## WAs (I4$_1$md)
DFT-PBE results
bulk modulus B$_0$: 202 GPa

## Ca$_4$SbNbS$_8$ (C2/m)
PET-OMat-S (machine-learned potential) results
bulk modulus B$_0$: 40 GPa

## YS (Fm$\bar{3}$m), in the unit cell of ScS
PET-OMAD-S (machine-learned potential) results
bulk modulus B$_0$: 196 GPa

## SiPb (I$\bar{4}$m2)
SevenNet-l3i5 (machine-learned potential) results
remark: doubtful: the cell is unstable against strain in DFT
bulk modulus B$_0$: 51 GPa

## WMoSi$_2$C$_4$ (P3m1)
PET-OMAD-S (machine-learned potential) results
bulk modulus B$_0$: 227 GPa

## Sc$_3$YN (Pm$\bar{3}$m)
MACE-MPA-0 (machine-learned potential) results
bulk modulus B$_0$: 63 GPa

## ZrAgGe (I4/mmm)
PET-OMat-S (machine-learned potential) results
bulk modulus B$_0$: 108 GPa

## SnGeSi$_6$ (R3m)
DFT-PBE results
bulk modulus B$_0$: 75 GPa

## YSc$_4$In$_2$N$_7$ (R3m)
PET-OMAD-S (machine-learned potential) results
bulk modulus B$_0$: 186 GPa

## Fe$_4$CoPd$_2$Ni (R3m)
EAM (force field) results
bulk modulus B$_0$: 170 GPa

## HfTa$_2$NbC$_4$ (R3m)
MACE-MPA-0 (machine-learned potential) results
bulk modulus B$_0$: 344 GPa

## Li$_2$CdPb (Fm$\bar{3}$m)
DFT-PBEsol results
bulk modulus B$_0$: 37 GPa